First-principles data

According to r2SCAN, YCo (P63/mmc) (remark: not an altermagnet) has a transport spin polarization for the optimal current direction of 0.00 %, a largest altermagnetic splitting between spin-up and spin-down bands of 0.00 eV and an average altermagnetic (AM) splitting of opposite-spin bands of 0.000 eV.

At the r2SCAN level, Ba3Ir2O9 (R-3c) (remark: not an altermagnet) shows a transport spin polarization for the optimal current direction of 0.00 %, a largest altermagnetic splitting between spin-up and spin-down bands of 0.00 eV and an average altermagnetic (AM) splitting of opposite-spin bands of 0.000 eV.

According to r2SCAN, Y2FeNi (I41md) has a transport spin polarization for the optimal current direction of 9 %, a largest altermagnetic splitting between spin-up and spin-down bands of 0.64 eV, an average altermagnetic (AM) splitting of opposite-spin bands of 0.097 eV and a stabilization energy of the best altermagnetic state over the best non-altermagnetic state of 37.4 meV per magnetic atom.

At the r2SCAN level, GdScO3 (Pnma) (remark: not an altermagnet) shows a transport spin polarization for the optimal current direction of 0.00 %, a largest altermagnetic splitting between spin-up and spin-down bands of 0.00 eV and an average altermagnetic (AM) splitting of opposite-spin bands of 0.000 eV.